1. MgPaSbO6 [P-31c]: r2SCAN shifted to the HSE06 gap direct absorption edge (α = 1 μm⁻¹) 4.78 eV, calculated absorption edge offset above Eg 0.17 eV, direct absorption edge (α = 10 μm⁻¹) 5.41 eV, α_dir(589 nm) 0.00 per μm, theoretical maximum power conversion efficiency of a 0.5 μm thick solar cell from direct absorption 0.0 %
2. manganese(III) arsenate (MnAsO4) [Cc, no. 9]: r2SCAN+U shifted to the HSE06 gap direct absorption edge (α = 1 μm⁻¹) 2.92 eV, calculated absorption edge offset above Eg 0.07 eV, direct absorption edge (α = 10 μm⁻¹) 3.11 eV, α_dir(589 nm) 0.00 per μm, theoretical maximum power conversion efficiency of a 0.5 μm thick solar cell from direct absorption 5.4 %
3. As2 Li1 O6 Ta1 [C2, no. 5]: r2SCAN shifted to the HSE06 gap direct absorption edge (α = 1 μm⁻¹) 5.20 eV, calculated absorption edge offset above Eg 0.08 eV, direct absorption edge (α = 10 μm⁻¹) 5.26 eV, α_dir(589 nm) 0.00 per μm, theoretical maximum power conversion efficiency of a 0.5 μm thick solar cell from direct absorption 0.0 %
4. InAsO4 [I41/amd]: r2SCAN shifted to the HSE06 gap direct absorption edge (α = 1 μm⁻¹) 4.53 eV, calculated absorption edge offset above Eg 0.67 eV, direct absorption edge (α = 10 μm⁻¹) 5.10 eV, α_dir(589 nm) 0.00 per μm, theoretical maximum power conversion efficiency of a 0.5 μm thick solar cell from direct absorption 0.0 %